DFT results

## tetragonal Nd2ThN3 (I4/mmm, No. 139)
GGA-PBEsol results
E_form: -1.57 eV/atom

## hexagonal ZrBeGe (P63/mmc, No. 194)
r²SCAN results
E_form: -0.71 eV/atom

## rhombohedral Cu2ScInO4 (R-3m, No. 166)
HSE06 results
net spin moment: 0.00 μ_B/atom

## AgHg2Pt3Se6 (P-3m1)
r²SCAN results
ρ_calc: 9.99 g/cm^3
E_hull (compound itself excluded from the hull): 35 meV atom⁻¹
crystal binding energy relative to isolated atoms: 3.34 eV/atom
electronic density of states at the Fermi level N(E_F): 0.36 per eV per atom